DFT results

r²SCAN+rVV10 run on HgIn4P4S (R3m) finished: net spin moment = 0.00 μB/atom
r²SCAN+rVV10 run on Pb2Bi2Se5 (P-3m1, No. 164) finished: net spin moment = 0.00 μB/atom
r2SCAN meta-GGA run on Ta6Nb5Rh (Immm, No. 71) finished: net spin moment = 0.00 μB/atom
r²SCANh run on CuBe2GaTe4 (I-4) finished: net spin moment = 0.00 μB/atom
r2SCAN meta-GGA run on orthorhombic GdMnO3 finished: net spin moment = 0.60 μB/atom
r2SCAN meta-GGA run on CdAl4O7 (C2/c, No. 15) finished: net spin moment = 0.00 μB/atom
r2SCAN meta-GGA run on brannerite-type ThTi2O6 finished: net spin moment = 0.00 μB/atom
r2SCAN meta-GGA run on Fe3Sn7 (Im-3m) finished: net spin moment = 0.00 μB/atom
r²SCAN+rVV10 run on orthorhombic GeS (Pnma) finished: net spin moment = 0.00 μB/atom
r²SCAN+U run on BaMn2Fe4O11 (Cc, No. 9) finished: net spin moment = 0.33 μB/atom
r2SCAN meta-GGA run on Sr2RuTaO6 (P4/mmm, No. 123) (remark: the magnetic order is undecided) finished: net spin moment = 0.11 μB/atom
DFT (PBEsol) run on Sn3Te4 (R-3m) finished: net spin moment = 0.00 μB/atom
r²SCAN+rVV10 run on Sc2SiSe (Cmcm, No. 63) finished: net spin moment = 0.00 μB/atom
r2SCAN meta-GGA run on NaCl-type BaPo finished: net spin moment = 0.00 μB/atom
r2SCAN meta-GGA run on Cu2CdIn2Se5 (Cm, No. 8) finished: net spin moment = 0.00 μB/atom
r2SCAN meta-GGA run on CaBe2As2 (P-3m1, No. 164) finished: net spin moment = 0.00 μB/atom
r2SCAN meta-GGA run on OsIr3 (Pm-3m, No. 221) finished: net spin moment = 0.00 μB/atom
r2SCAN meta-GGA run on Fe7Rh (Im-3m, No. 229) finished: net spin moment = 2.51 μB/atom
r2SCAN meta-GGA run on Sr2Mg5Ag5 (Pmmm, No. 47) finished: net spin moment = 0.00 μB/atom
r2SCAN meta-GGA run on Ba3SnO5 (I4/mcm) finished: net spin moment = 0.00 μB/atom
r2SCAN meta-GGA run on Ba2Sc2O5 (Pbam) finished: net spin moment = 0.00 μB/atom
r²SCAN+rVV10 run on MgInAlS4 (P3m1) finished: net spin moment = 0.00 μB/atom
r²SCAN+rVV10 run on Nb3SBr4Cl3 (P3m1) finished: net spin moment = 0.00 μB/atom
r2SCAN meta-GGA run on Y6GaSi2 (P-62m) finished: net spin moment = 0.56 μB/atom
r2SCAN meta-GGA run on NdGeSi (Imma, No. 74) (remark: 4f moments left out) finished: net spin moment = 0.00 μB/atom
r2SCAN meta-GGA run on MnGaAl2 (P42/mnm, No. 136) finished: net spin moment = 0.00 μB/atom
r²SCAN+rVV10 run on Sr5MoN5 (C2/m, No. 12) finished: net spin moment = 0.00 μB/atom
vdW-DF-cx run on BaMg6Zn2 (P4/mmm) finished: net spin moment = 0.00 μB/atom
r2SCAN meta-GGA run on Nd3AlO6 (Cmc21, No. 36) (remark: 4f moments left out) finished: net spin moment = 0.00 μB/atom
r2SCAN meta-GGA run on Ba2Pb3O8 (C2/m, No. 12) finished: net spin moment = 0.00 μB/atom
r²SCAN+rVV10 run on Ba3NbAs3O (Pnma) finished: net spin moment = 0.00 μB/atom
HSE06 hybrid DFT run on Sc2SnTe4 (Pnma, No. 62) finished: net spin moment = 0.00 μB/atom